First-principles data

ωB97M-V//ωB97X-D3(BJ) run on gas-phase dissociation iPr-fmd⁻ → (CH3)2CHNCHNC(CH3)2⁻ + H, parent molecule: the neutral radical of the N,N'-diisopropylformamidinato ligand (remark: not checked against measurements) finished: dissociation energy at 0 K = 3.51 eV
TASK run on O-vacancy defect near the interface of an amorphous HfO2 film on amorphous In2O3, 0.6 angstroms inside the In2O3 (amorphous) from interface 1 (remark: one site in one model; the glass itself may hold the carrier; a lower structure may be missing; the same calculation in HSE06 missed its lab check) finished: (+2/0) charge transition level above the VBM of amorphous In2O3 = 1.64 eV
r2SCAN run on La/Nb co-substituted Pca2₁ HfO2 (La on 6.25% of cation sites, Nb on 6.25% of cation sites), (001)-oriented film at -2% biaxial strain, single Hf28La2Nb2O64 special quasirandom structure (remark: not checked against measurements) finished: a-axis lattice constant = 5.171 Å, b-axis lattice parameter = 4.969 Å, unit-cell parameter c = 5.166 Å
PBEsol ΔSCF on r²SCAN+rVV10 geometries run on gaseous methoxo(methyl)bis(methylcyclopentadienyl)zirconium (Zr(MeCp)2Me(OMe)), C atom (bonded to H, 2 C and Zr; C-C 1.41 to 1.42 Å, C-Zr 2.56 Å; one of 4 alike), isolated-molecule calculation (remark: its lab check passed, but lacked some of these elements) finished: vacuum-referenced C 1s core-level binding energy calibrated against one experimental peak = 289.84 eV, C 1s XPS peak shift in binding energy, referenced to C with 4 bonded H neighbours in CH4 vapour = -1.00 eV
rev-vdW-DF2 run on Cl substituting for Al at the coincidence interface of Al3Sc(111) with two sheets of graphene, 1 solute atom/0.87 nm², supercell matching 3:16 surface cells, rotation θ = 30°, ε(graphene) = 1.8%, 1.8% (remark: not checked against measurements; an idealized interface, with no sites tried inside the graphene; the solute relaxes over 1 Å off that site) finished: E_seg,min (from a substitutional site in bulk Al3Sc, negative if bound) = -2.14 eV
RPBE//rev-vdW-DF2 run on CH2NH adsorbed on Co/Si-terminated CoSi2(110) (remark: the same calculation in rev-vdW-DF2 missed its lab check on binding energies) finished: harmonic free energy of adsorption at 10 Pa and 200 °C = -0.01 eV, harmonic free energy of adsorption at 10 Pa and 300 °C = 0.25 eV, harmonic free energy of adsorption at 10 Pa and 400 °C = 0.51 eV
r²SCAN on r²SCAN+rVV10 geometries run on SiO2(101) (α-cristobalite, single SiOH: 4.9 nm⁻²), adsorbed product of the step O-MoOCl3* + H2O → O-MoCl3(OH)2* (earlier: MoOCl4 binds at O-H and loses Cl as HCl), surface coverage 0.61 nm⁻² (remark: the product may have lower forms) finished: vacuum-level shift upon adsorption (vs. the adsorbate-free surface) = -0.19 eV
ωB97M-V//ωB97X-D3(BJ) run on gaseous IrCl2Br, name: bromodichloroiridium finished: spin multiplicity of the ground state = 3
optB88-vdW//rev-vdW-DF2 run on reaction Mo((CH3)3CN)2(HN(CH3)2)(NH)* → Mo((CH3)3CN)2(NH)* + HN(CH3)2* on Mo/N-terminated β-Mo2N(001) (remark: this method puts whole depositions too far uphill) finished: ΔE_rxn (species adsorbed separately) = -0.86 eV
r²SCAN+rVV10 run on amorphous Si3N4 with surface densities of 4.3 NH2 and 4.3 NH per nm², full inhibitor layer of CF3C2H4SH (bound by CF3C2H4SH + NH2* → C3H4SF3* + NH3), 1.16 nm² surface unit cell, packing density 3.4 molecules/nm² (remark: this method missed its lab check on layers' densities and losses; one patch of a glass that a learned potential made; the slab has a lower form; this layer may not form) finished: mean energy of reaction per molecule = -0.28 eV, reaction energy of putting back the most weakly held molecule = -0.12 eV
ωB97M-V//ωB97X-D3(BJ) run on gaseous MoCl2(CO)⁺, cation of: carbonyldichloromolybdenum finished: spin multiplicity of the ground state = 4
transition-state theory with Eckart tunneling on PW6B95-D3(BJ)//ωB97X-D3(BJ) run on gas-phase ligand exchange Ni(EtCp)2 + AlH3 → NiH(EtCp) + AlH2(EtCp) (remark: not checked against measurements; in ωB97M-V at 300 °C it's limited by the products' separation, so only an upper bound; overstated, as the saddle lies below the reactants) finished: log10(k∞/cm³ molecule⁻¹ s⁻¹) at 100 °C = -17.6, log10(k∞/cm³ molecule⁻¹ s⁻¹) at 200 °C = -15.2, log10(k∞/cm³ molecule⁻¹ s⁻¹) at 300 °C = -13.7, log10(k∞/cm³ molecule⁻¹ s⁻¹) at 400 °C = -13.2